Simulation summary

NbTiC2 (Pmm2, no. 25); DFT (PBEsol); electronic DOS in a window of about ±0.2 eV centered on the Fermi energy: 0.829 states/eV per atom; Fermi-surface average of v_F: 2.708 10⁵ m/s